DFT results

Within anisotropic Eliashberg theory in r2SCAN, Sc$_{3}$O$_{2}$N [Immm] is found to have a r2SCAN superconducting critical temperature from the anisotropic Eliashberg equations of 1.3 K.
Ho$_{2}$Rh$_{3}$Sn$_{5}$ [Cmc2$_{1}$] was studied in anisotropic Eliashberg theory in r2SCAN, where its r2SCAN superconducting critical temperature from the anisotropic Eliashberg equations equals 0.1 K.
Nb$_{3}$MoS$_{8}$ [Pm] was studied in anisotropic Eliashberg theory in r2SCAN, where its r2SCAN superconducting critical temperature from the anisotropic Eliashberg equations equals 22.5 K.
LaCoSi3 [I4mm] was studied in anisotropic Eliashberg theory in r2SCAN, where its r2SCAN superconducting critical temperature from the anisotropic Eliashberg equations equals 0.6 K.
WNiB$_{2}$ [Pnma] was studied in anisotropic Eliashberg theory in r2SCAN, where its r2SCAN superconducting critical temperature from the anisotropic Eliashberg equations equals 0.0 K.
Pd6HgTe2 [I-4m2] was studied in anisotropic Eliashberg theory in r2SCAN, where its r2SCAN superconducting critical temperature from the anisotropic Eliashberg equations equals 1.2 K.
Pt$_{7}$In [Fm$\bar{3}$m] was studied in anisotropic Eliashberg theory in r2SCAN, where its r2SCAN superconducting critical temperature from the anisotropic Eliashberg equations equals 0.6 K.
Th3P4-type La$_{3}$S$_{4}$ was studied in anisotropic Eliashberg theory in r2SCAN, where its r2SCAN superconducting critical temperature from the anisotropic Eliashberg equations equals 16.6 K. When La3S4 (I-43d) is measured, the superconducting temperature is 8.25 K (γ, Th3P4 type, stoichiometric composition).
Within anisotropic Eliashberg theory in r2SCAN, In3Te2 [R-3m] is found to have a r2SCAN superconducting critical temperature from the anisotropic Eliashberg equations of 0.6 K.
Ag$_{3}$Ga [P$\bar{6}$m2] was studied in anisotropic Eliashberg theory in r2SCAN, where its r2SCAN superconducting critical temperature from the anisotropic Eliashberg equations equals 0.6 K.
Ti$_{4}$SiN$_{2}$ [Cmcm] was studied in anisotropic Eliashberg theory in r2SCAN, where its r2SCAN superconducting critical temperature from the anisotropic Eliashberg equations equals 0.7 K.
ZrTaC$_{2}$ [R$\bar{3}$m] was studied in anisotropic Eliashberg theory in r2SCAN, where its r2SCAN superconducting critical temperature from the anisotropic Eliashberg equations equals 4.4 K.
Within anisotropic Eliashberg theory in r2SCAN, Zr$_{5}$Al [Cmmm] is found to have a r2SCAN superconducting critical temperature from the anisotropic Eliashberg equations of 10.5 K.
Within anisotropic Eliashberg theory in r2SCAN, Hf3ZrN2 [Pm] is found to have a r2SCAN superconducting critical temperature from the anisotropic Eliashberg equations of 1.0 K.
Within anisotropic Eliashberg theory in r2SCAN, Hf$_{3}$ZrO [C2/m] is found to have a r2SCAN superconducting critical temperature from the anisotropic Eliashberg equations of 0.1 K.
ZrNb$_{2}$C$_{3}$ [Immm] was studied in anisotropic Eliashberg theory in r2SCAN, where its r2SCAN superconducting critical temperature from the anisotropic Eliashberg equations equals 9.6 K.
Within anisotropic Eliashberg theory in r2SCAN, HfNb$_{2}$C$_{3}$ [P$\bar{3}$m1] is found to have a r2SCAN superconducting critical temperature from the anisotropic Eliashberg equations of 6.8 K.
Within anisotropic Eliashberg theory in r2SCAN, AlB2-type VB$_{2}$ is found to have a r2SCAN superconducting critical temperature from the anisotropic Eliashberg equations of 0.4 K.
Er2Ir3Sn5 [Cmc21] was studied in anisotropic Eliashberg theory in r2SCAN, where its r2SCAN superconducting critical temperature from the anisotropic Eliashberg equations equals 0.2 K.
Within anisotropic Eliashberg theory in r2SCAN, Th$_{2}$AsTe [R$\bar{3}$m] is found to have a r2SCAN superconducting critical temperature from the anisotropic Eliashberg equations of 0.4 K.
Within anisotropic Eliashberg theory in r2SCAN, Ag$_{3}$O [P$\bar{3}$1m] is found to have a r2SCAN superconducting critical temperature from the anisotropic Eliashberg equations of 0.0 K.
α-Ta$_{2}$C was studied in anisotropic Eliashberg theory in r2SCAN, where its r2SCAN superconducting critical temperature from the anisotropic Eliashberg equations equals 0.0 K. Experimentally, it has a superconducting temperature of 3.26 K.
HoPt [Pnma] was studied in anisotropic Eliashberg theory in r2SCAN, where its r2SCAN superconducting critical temperature from the anisotropic Eliashberg equations equals 0.0 K.
Within anisotropic Eliashberg theory in r2SCAN, Y$_{2}$Mo$_{2}$C$_{3}$ [C2/m] is found to have a r2SCAN superconducting critical temperature from the anisotropic Eliashberg equations of 0.0 K.